At the PBE0-D3(BJ)//ωB97X-D3(BJ) level, the reaction PCl4(g) → PCl3(g) + Cl(g) (remark: not checked against measurements) shows a bond dissociation energy at 0 K of 1.13 eV. According to HSE06 on r2SCAN geometries, a Ga atom (bonded to 4 O; 3.19 Å from the defect) at interstitial H (charge -1; as a hydroxyl; nearest metals In at 2.5 Å, Zn at 2.5 Å, In at 2.6 Å, In at 2.6 Å and Zn at 2.7 Å) in amorphous indium gallium zinc oxide with an atomic ratio of In:Ga:Zn = 2:1:1 (remark: such values missed their lab check; a learned potential made the glass; metals trap two of the electrons, and in HSE06 such forms are almost never as stable as charge +1; the sign means little, as η is near 1) has a quadrupole coupling C_Q of ⁷¹Ga of 6.4 MHz. According to transition-state theory on r2SCAN+rVV10, the reaction GaCl3 → Ga* + Cl* + Cl* + Cl* (in which further bonds part too) on bare Mo(110) (1.12 nm² cell, gas at 10 Pa) (remark: this method missed its lab check on sticking probabilities; a lower, reacted state exists; an upper limit; no saddle was found) has a log10 of the reaction probability per collision (250 °C) of 0.0. According to ωB97X-D3(BJ), an intermediate of the gas-phase ligand exchange Rh(CH2CHCH2)3 + AlI3 → Rh(CH2CHCH2)2I + Al(CH2CHCH2)I2 (singlet, with both the old and the new bonds) has a Al-C distance (bond that the reaction forms) of 1.98 Å and a Al-C Mayer bond order (bond that the reaction forms) of 1.02. According to ωB97M-V with measured sublimation enthalpies, the reaction RhCl(CO)2(g) + 1/3 Al(CH3)3(g) → Rh(s) + 1/3 AlCl3(g) + 1/2 C2H6(g) + 2 CO(g) (remark: this method missed its lab check) has a reaction enthalpy at 298 K of -2.03 eV. According to B2GP-PLYP-D3(BJ)//ωB97X-D3(BJ), the gas-phase ion-pair formation e⁻ + HfCp2Br → HfCp2⁺ + Br⁻ + e⁻ (remark: not checked against measurements) has a thermochemical threshold energy at 0 K of 6.97 eV. According to r2SCAN+rVV10, wurtzite AlN:Sc with 16.7% cation substitution and Sc columns running along the c axis (stress-free, Al40Sc8N48 cell) has an effective coordination number of Al of 4.0, a mean bond length of Al of 1.895 Å, an effective coordination number of Sc of 4.0, a mean bond length of Sc of 2.079 Å, an effective coordination number of N of 3.9 and a mean bond length of N of 1.913 Å. According to DFT-r2SCAN, a Ga atom (bonded to 4 O at 1.83 to 1.88 Å) (the highest in coupling of 3 such) in amorphous oxide of Ga and Zn in the atomic ratio 1:2 (defect-free, quenched sample 2) (remark: such values missed their lab check; a learned potential made the glass) has a quadrupole coupling C_Q of ⁷¹Ga of 19.9 MHz and a field-gradient asymmetry η of 0.68. According to r2SCAN+rVV10, thiophene adsorbed on Si(100)-(2×1), with one OH and one H on each dimer, and every OH on the same side of the row (coverage 0.85 per nm², intact) (remark: not checked against measurements) has an adsorption energy (negative if bound) of -0.45 eV. At the r2SCAN+rVV10 level, cluster of 5 Bi atoms on Ta(110) (lowest flat-lying form) shows a shortest Bi-Bi distance within the cluster of 3.20 Å, a shortest distance to a surface Ta atom of 2.84 Å, a net Bader charge on the cluster of -1.93 e, a net Hirshfeld spin moment on the cluster of 0.0 μB and an adhesion energy against the free cluster frozen in this shape (positive if bound) of 16.38 eV. According to rev-vdW-DF2, SiHF3 on Si-terminated CoSi2(111) (remark: this method missed its lab check on binding energies) has a harmonic free energy of adsorption at 10 Pa (200 °C) of 0.90 eV, a harmonic free energy of adsorption at 10 Pa (300 °C) of 1.11 eV and a harmonic free energy of adsorption at 10 Pa (400 °C) of 1.32 eV. At the CCSD(T)//ωB97X-D3(BJ) level, electron-induced heterolytic cleavage of gas-phase CoI into the Co cation and the I anion (remark: not checked against measurements) shows a thermochemical threshold energy at 0 K of 7.30 eV. According to DFT-r2SCAN, wurtzite-structure AlN with 50% of its cation sites occupied by Sc ((0001) film at 0% biaxial strain, one quasi-random Al24Sc24N48 cell, single domain) (remark: not checked against measurements) has an elastic constant C11 of 285 GPa, an elastic constant C12 of 159 GPa, an elastic constant C13 of 138 GPa, an elastic constant C33 of 130 GPa and an elastic constant C44 of 113 GPa. According to HSE06 (partly with r2SCAN force constants) + T-matrix, B-site Sb (SbB) in zincblende BP (charge +2) (remark: not checked against measurements; from a small supercell, whose images affect the defect strongly) has a resonant phonon-scattering frequency of 3.8 THz. At the r2SCAN-D4//ωB97X-D3(BJ) level, the gas-phase dissociative ionization e⁻ + c-C4H7F → C4H7 (SMILES [CH]1CCC1) + F⁺ + 2 e⁻ (parent molecule: fluorocyclobutane) shows a thermochemical threshold energy at 0 K of 22.30 eV. According to DFT-r2SCAN, a N self-interstitial paired with a H interstitial defect (N_i–H_i) in aluminum nitride (AlN) (in its lowest form at each charge) (remark: not checked against measurements) has a lowest principal value of the elastic dipole (positive if it expands the crystal) (charge +1, Fermi level at the valence band top) of 10.2 eV, a middle principal value of the elastic dipole (positive if it expands the crystal) (charge +1, Fermi level at the valence band top) of 15.8 eV and a highest principal value of the elastic dipole (positive if it expands the crystal) (charge +1, Fermi level at the valence band top) of 25.0 eV. At the DFT-HSE06 level, a C vacancy defect paired with Si-site B (VC–BSi) in 4H-SiC (in its lowest form at each charge) (remark: not checked against measurements) shows a lowest principal value of the elastic dipole (positive if it expands the crystal) (charge -1, Fermi level at the valence band top) of -27.3 eV, a middle principal value of the elastic dipole (positive if it expands the crystal) (charge -1, Fermi level at the valence band top) of -6.1 eV and a highest principal value of the elastic dipole (positive if it expands the crystal) (charge -1, Fermi level at the valence band top) of 4.3 eV. According to binary-encounter-Bethe (BEB) theory on Hartree-Fock orbitals with an ωB97M-V threshold, gaseous [InBr3]2 (name: indium tribromide dimer) (remark: not checked against measurements) has a total electron-impact ionization cross section at 12 eV of 0.858 Å², a total electron-impact ionization cross section at 15 eV of 5.20 Å², a total electron-impact ionization cross section at 20 eV of 12.7 Å², a total electron-impact ionization cross section at 30 eV of 21.3 Å², a total electron-impact ionization cross section at 50 eV of 27.8 Å² and a total electron-impact ionization cross section at 70 eV of 28.7 Å². At the ωB97M-V//ωB97X-D3(BJ) (ωB97X-V for some structures) level, an intermediate of the gas-phase ligand exchange WOCl4 + Al(N(CH3)2)3 → WO(N(CH3)2)Cl3 + Al(N(CH3)2)2Cl (singlet, with both the old and the new bonds) (remark: not checked against measurements) shows an enthalpy at 298 K relative to the separated reactants of -151.1 kJ/mol. According to harmonic transition-state theory on optB88-vdW//rev-vdW-DF2, the reaction COH* → CO* + H* on Al-terminated θ-CuAl2(001) (remark: the same calculation in rev-vdW-DF2 missed its lab check on barriers) has a log10 of the forward rate constant in s⁻¹ (200 °C) of 3.9, a log10 of the forward rate constant in s⁻¹ (300 °C) of 5.4, a log10 of the forward rate constant in s⁻¹ (400 °C) of 6.4 and a log10 of the backward rate constant in s⁻¹ (300 °C, per site at unit coverages) of 2.1. At the LC-ωPBE-D3(BJ)/SMD//B3LYP-D4 level, the aqueous cleavage of the Si-O bond of Si(OH)2F-OSi(OH)3 (a cluster model of SiO2) by water (helped by acetic acid) (3 further explicit waters, etchant at 1 mol/L, associative path) (remark: this method missed its lab check) shows a Gibbs energy barrier at 25 °C (largest rise from the reactants or any minimum reached first) of 52.3 kJ/mol and a log10 of the Eyring rate per bond in s⁻¹ (25 °C, 1 mol/L of etchant) of 3.6. According to RPBE//rev-vdW-DF2, the surface reaction H2O2_ads → OOH_ads + H_ads on single-crystal Cu(111) (remark: a lower path, on which other bonds change too, may exist) has an activation barrier from the adsorbed reactant of 1.07 eV and an energy of the transition state relative to the gas-phase reactant of 1.14 eV. According to RPBE//r2SCAN+rVV10, the reaction O(surface) + Cl2(g) → 2 Cl(surface) + 1/2 O2(g) on anatase TiO2(101) after O-to-Cl exchange of 7.8 O atoms/nm² (2 Cl per O removed), starting from the clean surface (1.16 nm² cell) (remark: not checked against measurements; a rebuilt layer, which a real surface needn't reach) has a mean reaction energy (from zero up to this coverage) of 0.43 eV. According to B2GP-PLYP-D3(BJ)//ωB97X-D3(BJ), the gas-phase ion-pair formation e⁻ + hfac → CF3C(O)CHCO⁻ + CF3⁺ + e⁻ (parent molecule: the neutral radical of the hexafluoroacetylacetonato ligand) (remark: not checked against measurements) has a thermochemical threshold energy at 0 K of 8.59 eV. At the transition-state theory on r2SCAN+rVV10 level, MoCl5 adsorbed on a full inhibitor layer of butanal (bound by butanal → C4H7O* + ½ H2; 5.6 per nm²), less one molecule per cell, on bare TiN(100) (1.78 nm² cell) (remark: not checked against measurements; its electronic state is in doubt; the adsorbed precursor is ionized, so this holds only at about one per cell; with estimated vibrations) shows a Arrhenius activation energy of molecular desorption (400 °C) of 1.67 eV, a log10 of the prefactor of molecular desorption in s⁻¹ (400 °C) of 16.8, a log10 of the rate constant of molecular desorption in s⁻¹ (250 °C) of 0.7, a log10 of the rate constant of molecular desorption in s⁻¹ (400 °C) of 4.4 and a log10 of the rate constant of molecular desorption in s⁻¹ (550 °C) of 6.6. According to r2SCAN+rVV10 + transition-state theory with a kT/h prefactor, V_O defect in the interface region of a-SiO2 on a-InGaZnO4, interface model 2 (5.4 Å into the amorphous SiO2 from interface 1, total charge 0, reaction: Si-Si + H2 → Si-H + H-Si) (remark: one path at one site in one model; may include a change elsewhere in the stack; not checked against measurements) has a log10 of the zero-point-corrected forward rate per second (at 125 °C) of -14.2, a log10 of the zero-point-corrected forward rate per second (at 400 °C) of -2.9, a log10 of the zero-point-corrected reverse rate per second (at 125 °C) of -18.0 and a log10 of the zero-point-corrected reverse rate per second (at 400 °C) of -5.1. According to ωB97M-V//ωB97X-D3(BJ), gaseous Te2 (name: ditellurium) has a ground-state spin multiplicity of 3. At the r2SCAN+rVV10 level, the etch step *PtCl + *Cl → PtCl2(g) (the Pt is an adatom, and takes Cl from the terrace) on Pt(111) whose terrace holds 0.9 Cl atoms per nm² (1.07 nm² cell) (remark: not checked against measurements; its electronic state is in doubt; the saddle may be that of another motion) shows an activation barrier of 0.29 eV and a reverse barrier (from the adsorbed products) of 0.11 eV. According to ωB97M-V//ωB97X-D3(BJ), gaseous RuBr⁻ (anion of: ruthenium monobromide) has a ground-state spin multiplicity of 5. At the ωB97M-V/SMD//B3LYP-D4 with no outer waters level, the formation of [Ru(HS)(H2O)5]²⁺ from [Ru(H2O)6]³⁺ and HS⁻ in aqueous solution with release of H2O (ligand, in any protonation state: sulfide) (remark: this method missed its lab check; the method's mean absolute error on like measurements is 8.1 log units) shows a log10 of the binding constant at 25 °C of 26.6 and a standard Gibbs energy of reaction at 25 °C of -151.9 kJ/mol. According to r2SCAN+rVV10, an unsupported 6-cation-layer HfO2 (110) slab cleaved from the tetragonal P42/nmc phase (indexed on a 3.6 × 3.6 × 5.2 Å cell, with 1 HCl taken up on each face per 26 Å² cell) (remark: not checked against measurements; the film left that phase as it relaxed, and what it became depends on the search; the bare film was held to its symmetry) has an energy change from the bare film (per HCl taken up, negative if favorable) of -3.189 eV. At the transition-state theory on optB88-vdW//r2SCAN+rVV10 level, bis(2,4-dimethylpentadienyl)ruthenium adsorbed on a full inhibitor layer of (dimethylamino)trimethylsilane (bound by SiMe3(NMe2) → SiC5H14N* + ½ H2; 1.9 per nm²) on clean (0001) surface of ruthenium (1.57 nm² cell, gas at 10 Pa) (remark: not checked against measurements; with estimated vibrations) shows a log10 of the equilibrium fractional coverage by the intact molecule, ignoring reactions (250 °C) of -9.9.